DFT results

RPBE + a Boltzmann size-effect model run on intermetallic MgCu4In [F-43m, #216], monocrystalline, zero surface specularity, mean over crystallographic orientations (remark: not checked against measurements; its bulk resistivity comes from a calculation that missed its lab check) finished: ρ(295 K) of a square wire, w = h = 5 nm = 27.5 μΩ cm, ρ(295 K) of a square wire, w = h = 10 nm = 18.6 μΩ cm, ρ(295 K) of a square wire, w = h = 20 nm = 14.0 μΩ cm, ρ(295 K) of a square wire, w = h = 50 nm = 11.4 μΩ cm
r2SCAN + a Boltzmann size-effect model run on RuSb [Pnma], (101) top surface, current along [010], single crystal with fully diffuse surfaces (remark: not checked against measurements; its bulk resistivity comes from a calculation that missed its lab check) finished: ρ(295 K) of a square wire, w = h = 5 nm = 47.2 μΩ cm, ρ(295 K) of a square wire, w = h = 10 nm = 41.1 μΩ cm, ρ(295 K) of a square wire, w = h = 20 nm = 38.2 μΩ cm